First-principles data

reaction NH<sub>3</sub>* → NH<sub>2</sub>* + H* on Ir(211) precovered with 1.6 hfac per nm², 1.82 nm² cell, hfac: hexafluoroacetylacetonate; r2SCAN+rVV10//rev-vdW-DF2 (remark: the same calculation in rev-vdW-DF2 missed its lab check on clean surfaces' barriers; any barrier to entering the layer is left out); energy of the transition state relative to the gas-phase reactant -0.82 eV
polar orthorhombic (Pca21) Hf0.5Zr0.5O2 with Gd on 12.5% of the cation sites and compensating vacancies on 3.12% of the O sites, (001) film at 0% biaxial strain, one quasi-random Hf14Zr14Gd4O62 cell, uniform polarization reversal through the tetragonal structure; r2SCAN+rVV10 (remark: not checked against measurements; the tetragonal structure is distorted; the reversed state isn't stable); barrier to reach the tetragonal phase 25.6 meV per formula unit
clean (010) face of orthorhombic NiSi (Pnma, shortest axis b), Ta atom (bonded to 5 N) of intact adsorbed Ta(NMe2)5, surface coverage 0.44 nm⁻²; r2SCAN ΔSCF on r2SCAN+rVV10 geometries (remark: its lab check passed, but had no case like this; the thin slab distorts; the surface is metastable, as it has a lower form; its calibration, in a metal, may not carry over; at best metastable, as a reacted form is lower; less sure for a transition metal in a compound); core-level Ta 4f7/2 binding energy (from the Fermi level, calibrated to one measured line) 25.15 eV
amorphous In-Ga-O with In:Ga = 2:1, In atom (bonded to 6 O; 3.07 Å from the defect) at an O vacancy holding two H (charge 0; as two H on metals; the missing O was bonded to 1 In and 2 Ga; nearest metals Ga at 1.9 Å, Ga at 2.0 Å, In at 2.5 Å, In at 3.1 Å and In at 3.3 Å); LAK on r2SCAN geometries (remark: such values missed their lab check, which had only other elements; a learned potential made the glass); quadrupole coupling C_Q of ¹¹⁵In -162 MHz
Be-substituted ZnO in the layered hexagonal phase, kept flat, with Be at 8.33% cation-site occupancy, epitaxially strained to the (0001) plane of the wurtzite phase at 0% biaxial strain, single Zn<sub>44</sub>Be<sub>4</sub>O<sub>48</sub> SQS; r2SCAN+rVV10 (remark: not checked against measurements); energy relative to the wurtzite film 246.1 meV per formula unit
amorphous In-Ga-O with In:Ga = 3:1, O atom (bonded to 2 In and 1 Ga; 3.26 Å from the defect) at an O vacancy (charge +2; the missing O was bonded to 2 In and 1 Ga; nearest metals Ga at 2.1 Å, In at 2.5 Å, In at 2.7 Å, In at 3.1 Å and In at 3.2 Å); r2SCAN (remark: not checked against measurements; a learned potential made the glass; without the cell's charged background, about 0.2 eV higher per unit of positive charge; with the core hole its sign may differ); initial-state O 1s binding-energy shift (relative to its element's mean in the defect-free film) -0.22 eV; initial-state O 1s binding-energy shift (relative to the same atom without the defect) 0.12 eV
amorphous In-Ga-Zn oxide (In:Ga:Zn = 5:1:3), O atom (bonded to 2 In and 2 Zn; 3.04 Å from the defect) at interstitial H (charge +1; as a hydroxyl; nearest metals In at 2.6 Å, In at 2.6 Å, In at 2.7 Å, In at 2.7 Å and In at 2.8 Å); r2SCAN (remark: not checked against measurements; a learned potential made the glass; without the cell's charged background, about 0.2 eV higher per unit of positive charge; with the core hole its sign may differ); initial-state O 1s binding-energy shift (relative to its element's mean in the defect-free film) 0.29 eV; initial-state O 1s binding-energy shift (relative to the same atom without the defect) -0.01 eV
HfO2/SiO2 on Si(110), Si dangling bond (backed by three Si, a centre of the Pb family) with added F near the interface, 0.9 Å into the Si from interface 1, the upper (110) face of Si against SiO2; HISS (remark: one site in one model; the site was built around H, so may be tight; a lower structure may be missing; not checked against measurements); binding energy (positive if bound) relative to a free F atom (charge 0 before and after) 5.03 eV; binding energy (positive if bound) relative to a free F atom (Fermi level at the VBM of Si) 4.61 eV; binding energy (positive if bound) relative to a free F atom (Fermi level at mid-gap of Si) 5.03 eV; binding energy (positive if bound) relative to a free F atom (Fermi level at the CBM of Si) 5.03 eV
Si(100)-(2×1), with one Cl on each dimer atom, one impact of a neutral 25 eV Cl atom, incident along the normal, on a line that passes 1.91 Å from Si 1.2 Å below the top and 0.14 Å from Si 2.5 Å below the top, slab at 0 K, depths below the host's highest atom, negative above it; r2SCAN molecular dynamics (remark: one trajectory, not a mean); kinetic energy of the projectile (at 0.8 fs) 25.28 eV; kinetic energy of the projectile (at 6.1 fs) 25.27 eV; kinetic energy of the projectile (at 11.5 fs) 24.97 eV; kinetic energy of the projectile (at 16.9 fs) 24.56 eV; kinetic energy of the projectile (at 22.4 fs) 24.32 eV; kinetic energy of the projectile (at 27.9 fs) 24.54 eV
reaction Cu(iPr-amd)* + H* → Cu* + HiPr-amd* on Al/Cu-terminated η2-CuAl(001) (axes b < c < a), HiPr-amd: N,N'-diisopropylacetamidine, iPr-amd: N,N'-diisopropylacetamidinate; harmonic transition-state theory on optB88-vdW//rev-vdW-DF2 (remark: the same calculation in rev-vdW-DF2 missed its lab check on barriers); log10 of the forward rate constant in s⁻¹ (200 °C, per site at unit coverages) -2.6; log10 of the forward rate constant in s⁻¹ (300 °C, per site at unit coverages) 0.1; log10 of the forward rate constant in s⁻¹ (400 °C, per site at unit coverages) 2.0; log10 of the backward rate constant in s⁻¹ (300 °C, per site at unit coverages) 3.5
amorphous HfO<sub>2</sub>/monolayer WS<sub>2</sub> stack, O atom (bonded to 4 Hf at 2.07 to 2.34 Å; 2.4 Å from the defect's centre; 6.1 Å into the amorphous HfO2 from the other interface) at an O vacancy (charge 0; 6.2 Å into the amorphous HfO2 from the interface) in a stack; r2SCAN ΔSCF on HSE06+D3(BJ) geometries (remark: atoms' shifts narrowly missed their lab check; one small model of the interface); core-level O 1s binding-energy shift (relative to the same atom without the defect) -0.02 eV
amorphous Ga-Zn-O with Ga:Zn = 5:1, O atom (neighbours Ga at 1.78 Å (which has 4 O), Ga at 1.87 Å (5 O), Ga at 2.09 Å (6 O)), pristine structure from quench run 7, 1 eV line broadening, absolute energy scale set by the measured peak of ZnO; r2SCAN with a full core hole (remark: such values missed their lab check; a learned potential made the glass); onset of the O K-edge absorption (where the cross-section reaches 0.25 Mb) 532.51 eV; centroid of the O K-edge absorption (over 528 to 548 eV) 538.94 eV; peak energy of the O K-edge absorption (1st of 3 peaks) 534.6 eV; peak energy of the O K-edge absorption (2nd of 3 peaks) 539.7 eV; peak energy of the O K-edge absorption (3rd of 3 peaks) 541.9 eV
amorphous oxide with a metal composition of In:Ga:Zn = 3:1:1, H atom (of a hydroxyl; nearest O at 0.978 and 2.08 Å; its O has In at 2.12 Å (which has 6 O), In at 2.25 Å (5 O), In at 2.61 Å (6 O); H at 1.77 Å) at an O vacancy holding two H (charge +2; as one H on metal and a hydroxyl; the missing O was bonded to 1 In and 2 Ga; nearest metals Ga at 1.9 Å, Ga at 2.2 Å, In at 2.8 Å, In at 3.4 Å and In at 3.5 Å); HSE06 on r2SCAN geometries (remark: such values missed their lab check, which had only other elements; a learned potential made the glass); quadrupole coupling C_Q of ²H 0.260 MHz; field-gradient asymmetry η 0.02
SiO<sub>2</sub>-covered 4H-SiC(1-100), Si atom (bonded to 1 H at 1.74 Å and 4 C at 1.89 to 1.95 Å; bonded to the added H; 4.7 Å into the 4H-SiC from the interface) at interstitial H (charge -1; 5.5 Å into the 4H-SiC from the interface) in a stack; HSE06 ΔSCF (remark: atoms' shifts narrowly missed their lab check; one small model of the interface; the frozen core made Si's shifts 12% too large in test molecules); core-level Si 2p binding-energy shift (relative to the same atom without the defect) -0.63 eV
4-atom Mo cluster on the bare m-ZrO<sub>2</sub>(-111) surface, most stable structure located, not reacted with the substrate; r2SCAN+rVV10 (remark: this method missed its lab check); energy per atom relative to the bulk metal 2.54 eV; binding energy per atom against free atoms (positive if bound) 3.45 eV; energy to split into adsorbed clusters of 2 and 2 atoms 3.09 eV
InF<sub>3</sub> (bulk) in R-3c, etch reaction InF3(s) + 2 PEt3(g) → InF3(PEt3)2(g); RPBE//r2SCAN+rVV10 (remark: only r2SCAN+rVV10 has a lab check's verdict); overall reaction energy per atom removed 0.02 eV
β-silicon carbide, Li incorporated on the Si sublattice (Li<sub>Si</sub>), 1 × 10^20 defects per cm^3, each with charge -1 and 2 unpaired electrons, no phonon scattering by free carriers; r2SCAN + T-matrix and Boltzmann transport (remark: this method missed its lab check on dopants that give free carriers; leaves out scattering by the defect's spin or reorientation; may not be converged in the phonon mesh; rough, as its electronic state depends on the k-points); lattice thermal conductivity at 300 K (with only the defect's mass change) 412 W/(m K)
Ga<sub>2</sub>O<sub>3</sub> (amorphous), Ga atom (bonded to 4 O; 3.77 Å from the defect) at an O vacancy with one H 2.5 Å away (charge -1; as H on metal; the missing O was bonded to 3 Ga; the metals nearest to the vacant site are Ga at 1.1 Å, Ga at 1.6 Å, Ga at 2.5 Å, Ga at 3.1 Å and Ga at 3.4 Å); HSE06 on r2SCAN geometries (remark: such values missed their lab check; a learned potential made the glass; metals trap two of the electrons); quadrupole coupling C_Q of ⁷¹Ga -17.5 MHz
oxygen vacancy (V_O) in amorphous indium gallium tin oxide with In:Ga:Sn = 4:1:1, averaged across sites; DD-PBE0 (remark: a learned potential made the glass; leaves out levels buried in the valence band, so may be too shallow; some of its traps are shallow in r2SCAN, and may ionise in a larger cell); filled Kohn-Sham defect level relative to the conduction band minimum (charge 0) -1.58 eV
hydroxylated rutile SnO<sub>2</sub>(110) with 4.7 terminal and 4.7 bridging OH groups per nm², reaction O-H* + O-GaEt2* → (O)2GaEt* + C2H6 (later ligand exchange; following O-H* + GaEt3 → O-GaEt2* + C2H6; the grafted Ga is bonded to one O and one OH of the surface), 1.29 nm² surface cell; HSE06-D3(BJ)//r2SCAN+rVV10 (remark: not checked against measurements; other bonds change too; sensitive to the slab's thickness); reaction energy (to the separated products) 0.73 eV; reaction energy (to the adsorbed products, before desorption) 0.59 eV; desorption energy of the gaseous product 0.14 eV
(0001)-oriented β-Si<sub>3</sub>N<sub>4</sub> capped with F and NH at respective areal densities of 6.0 and 6.0 per nm², etch step (*N)SiF3 + HF(g) + H2O(g) → *NH + H2O(g) + SiF4(g) (HF breaking the last Si-N back bond, with H2O as the proton's relay; once the site has reacted with 2 HF), 1.50 nm² surface cell; HSE06-D3(BJ)//r2SCAN+rVV10 (remark: one edge is a state of the slab's back); calculated gap of the thin slab with its surface states (before the step) 4.99 eV; highest occupied level of the slab (before the step, relative to vacuum) -7.04 eV; lowest unoccupied level of the slab (before the step, relative to vacuum) -2.06 eV; calculated gap of the thin slab with its surface states (after the step, with any gaseous product gone) 4.99 eV; highest occupied level of the slab (after the step, with any gaseous product gone, relative to vacuum) -6.73 eV; lowest unoccupied level of the slab (after the step, with any gaseous product gone, relative to vacuum) -1.74 eV
solid Fe(C8H13SeSi)(C5H5) (C8H13SeSi has SMILES C[Si](C)(C)[Se]c1ccc[cH-]1), molecular solid, space group: Pnma, formula units per primitive cell: 4; rev-vdW-DF2 (remark: this method missed its lab check on differences between like compounds; melting and decomposition are ignored; this method overstates metal-organics' vapor pressures, on average over tenfold; this functional's sublimation energies depend on the pseudopotentials); log10 of the vapor pressure in Pa (25 °C) -1.7; log10 of the vapor pressure in Pa (50 °C) -0.2; log10 of the vapor pressure in Pa (100 °C) 2.1; log10 of the vapor pressure in Pa (150 °C) 3.9; sublimation temperature at a vapor pressure of 1 Torr 373 K
bare Mo(110), surface Mo atom (bonded to H and 10 Mo; level with the adsorbate-free surface's top heavy atom) beside intact adsorbed Hf(OtBu)4, coverage 0.65 per nm²; PBEsol ΔSCF on r2SCAN+rVV10 geometries (remark: its lab check passed, but had no case like this); core-level Mo 3d5/2 binding energy (from the Fermi level, calibrated to one measured line) 227.66 eV; core-level Mo 3d5/2 binding-energy shift (relative to the substrate's own line) -0.23 eV
diamond (carbon), C vacancy adjacent to Ge on a lattice site (V<sub>C</sub>–Ge<sub>C</sub>), charge 0, spin 1, about D3d symmetry, nucleus: C with 4 C at 1.51 to 1.56 Å, 1.51 Å from the atom with the most spin, mean of 12 alike; DD-PBE0 on HSE06 geometries; isotropic ¹³C hyperfine coupling a -3.27 MHz; axial ¹³C hyperfine coupling b (A∥ = a + 2b) 0.82 MHz; net spin on the atom (in its Voronoi cell) 0.007 electrons